Simulation summary

Compound & System & Functional & Remark & Result \\
\hline
S substituting for Mo at the coincidence interface of tetragonal MoSi2(110) with TiN(001) & one solute atom per 1.06 nm², matched at 6:12 surface cells, rotated by 1.7°, TiN strained by 2.7% and -3.8% & GGA-PBEsol & the same calculation in r2SCAN missed its lab check; an idealized interface, with no sites tried inside the TiN & ΔW_sep per solute atom (Rice-Wang), solute on the MoSi2 fracture surface, negative for embrittlement -1.71 eV \\
Co substituting for Mo at the coincidence interface of tetragonal MoSi2(110) with Si-terminated 3C-SiC(111) & one solute atom per 0.71 nm², matched at 4:9 surface cells, rotated by 0.1°, SiC strained by -2% and -2.3% & r²SCAN & this method missed its lab check; an idealized interface, with no sites tried inside the SiC & ΔW_sep per solute atom (Rice-Wang), solute on the MoSi2 fracture surface, negative for embrittlement -0.35 eV; areal change in work of separation caused by the solute (negative if embrittling), solute on the MoSi2 fracture surface -0.08 J m⁻² \\
hcp Ru (11-21)[1-100] symmetric tilt grain boundary containing Hf & one solute atom per 0.84 nm² & RPBE & only its sign in r2SCAN was checked against measurements & Δ(2γ_int) per solute atom in the Rice-Wang model, solute at its most stable site on either fracture surface (negative = embrittling) -0.84 eV \\
Ru substituting for W at the coincidence interface of tetragonal WSi2(110) with Si-terminated 3C-SiC(111) & one solute atom per 0.71 nm², matched at 4:9 surface cells, rotated by 0.2°, SiC strained by -1.7% and -2.5% & RPBE & the same calculation in r2SCAN missed its lab check; an idealized interface, with no sites tried inside the SiC; includes a transfer of charge that parted faces wouldn't have & ΔW_sep per solute atom (Rice-Wang), solute on the SiC fracture surface, negative for embrittlement 2.38 eV \\
Ru substituting for Co at the Si-terminated CoSi2(111)/bilayer graphene coincidence interface & one solute atom per 1.10 nm², matched at 3:7 surface cells, rotated by 10.9°, graphene strained by 0.1% and 0.1% & rev-vdW-DF2 & the same calculation in r2SCAN missed its lab check; an idealized interface, with no sites tried inside the graphene & ΔW_sep per solute atom (Rice-Wang), solute on the CoSi2 fracture surface, negative for embrittlement 0.00 eV \\
tantalum at the coherent interface between Rh(111) and Ru(0001) & one solute atom per 0.75 nm², matched at 1:1 surface cells, rotated by 0°, Ru strained by -0.6% and -0.6% & r²SCAN & this method missed its lab check; an idealized interface, with no sites tried inside the Ru; the host has moments that may be an artifact; the conductor would break within itself first & Rice-Wang strengthening energy per solute atom (positive = strengthening, negative = embrittling), solute remaining on the Ru surface 2.57 eV; change in work of separation per area for cleavage that leaves the solute on ruthenium 0.55 J m⁻² \\
bismuth at the Σ9 (114)[1-10] symmetric tilt grain boundary in bcc molybdenum & one solute atom per 0.84 nm² & RPBE & only its sign in r2SCAN was checked against measurements & Rice-Wang embrittlement energy per solute atom, signed negative for embrittlers and positive for cohesion enhancers, solute not redistributed after cleavage -1.90 eV \\
H at the coincidence interface of Cu(111) with W(110) & one solute atom per 1.11 nm², matched at 10:8 surface cells, rotated by 5.3°, W strained by -0.3% and -2.3% & RPBE & the same calculation in r2SCAN missed its lab check; an idealized interface, with no sites tried inside the W; the conductor would break within itself first & Rice-Wang strengthening energy per solute atom (positive = strengthening, negative = embrittling), solute remaining on the Cu surface -0.29 eV \\